Simulation summary

rev-vdW-DF2 gives Si3H8 on Si-terminated Mo3Si(110) with 14.8 F atoms per nm² preadsorbed (1.35 nm² cell) (remark: this method missed its lab check on clean surfaces; the surface itself rearranges; the layer rearranges into a lower form than its reference; it may split as it lands; may include a further rebuilding of the surface) an adsorption energy (negative values indicate binding) of -0.39 eV.
rev-vdW-DF2 predicts that the reaction MoO2Br2* + SiCl3* → MoO2Br* + SiBrCl3* on Mo/Si-terminated tetragonal MoSi2(110) (remark: this method puts whole depositions too far uphill) has a reaction energy E_rxn, non-interacting separate adsorbates of 0.50 eV.